DFT results

Within DFT (r2SCAN), a neutral vacancy on the Zn sublattice (V_Zn) in Au₅Pd₂Zn (space group #55) (periodic cell with 32 atoms) is found to have a density of states within about 0.4 eV of the Fermi level of 0.285 states/eV per atom. Within DFT (r2SCAN), a neutral Al-on-C antisite (next to 6 Ti) in Ti3WAl2C2 (space group P3m1) (32-atom cell) is found to have a density of states within about 0.4 eV of the Fermi level of 0.437 states/eV per atom. A neutral vacancy on the Li sublattice (v_Li) in LiO₂V (space group #141) (periodic cell with 32 atoms) was studied in DFT (r2SCAN), where its density of states within about 0.4 eV of the Fermi level equals 0.455 states/eV per atom, its spin polarisation near the Fermi level equals 3.67 %, its net spin moment of the cell equals 0.177 μB and its largest spin moment on one atom equals 1.484 μB. Substitutional Sc on the Sr site (Sc_Sr) in cubic perovskite strontium ferrate(IV) (1 out of 7) was studied in DFT (r2SCAN), where its density of states within about 0.4 eV of the Fermi level equals 0.191 states/eV per atom, its spin polarisation near the Fermi level equals 2.04 %, its net spin moment of the cell equals 28.02 μB and its largest spin moment on one atom equals 3.409 μB. Within DFT-PBEsol, CuAgSn8 (space group C222) is found to have a density of states within about 0.4 eV of the Fermi level of 0.442 states/eV per atom, a highest zone-centre vibration of the computed cell of 158.1 cm⁻¹ and an energy of mixing from AgSn4 and CuSn4 in the Ccce structure of 0.630 meV/atom. Fe₅Mn (space group #1) was studied in r2SCAN-L, where its density of states within about 0.4 eV of the Fermi level equals 1.248 states/eV per atom. MoTi (space group #59) was studied in v2-sregTM, where its density of states within about 0.4 eV of the Fermi level equals 1.167 states/eV per atom. Within DFT (r2SCAN), a sheet of HfZrTa2Se8 is found to have a density of states within about 0.4 eV of the Fermi level of 0.391 states/eV per atom. hexagonal yttrium disilicide was studied in v2-sregTM, where its density of states within about 0.4 eV of the Fermi level equals 0.523 states/eV per atom. Substitutional In on the Sn site (In_Sn) in Ag₂MgSn (space group #123) (1 out of 8) was studied in hybrid DFT (HSE06), where its density of states within about 0.4 eV of the Fermi level equals 0.250 states/eV per atom. Sc₂SiTe₅Y₃ (space group #12) was studied in r2SCAN+SOC, where its density of states within about 0.4 eV of the Fermi level equals 0.301 states/eV per atom. Al₇Rh₈Sb (space group #227) (widely separated impurity pair) was studied in HSEsol, where its density of states within about 0.4 eV of the Fermi level equals 0.445 states/eV per atom. Within DFT (r2SCAN), AsGa₂In₂N₃ (space group #8) is found to have a density of states within about 0.4 eV of the Fermi level of 0.100 states/eV per atom. Neutral antisite Zr on the Sc sublattice (Zr_Sc) in HfScZr₆ (space group #38) (periodic cell with 32 atoms) was studied in r2SCAN+SOC, where its density of states within about 0.4 eV of the Fermi level equals 0.879 states/eV per atom. Substitutional Ga on the Au site (Ga_Au) (4-fold site) in Au₃Ni₃Te₈ (space group #166) (1 out of 6) was studied in DFT-PBEsol, where its density of states within about 0.4 eV of the Fermi level equals 0.606 states/eV per atom. Within DFT (r2SCAN), Ag substituting for Pd (site 2 of 2) in Co3Pd4Ni (space group P-6m2) (2.78% Ag) is found to have a density of states within about 0.4 eV of the Fermi level of 0.973 states/eV per atom, a spin polarisation near the Fermi level of -71.51 %, a net spin moment of the cell of 74.97 μB and a largest spin moment on one atom of 2.246 μB.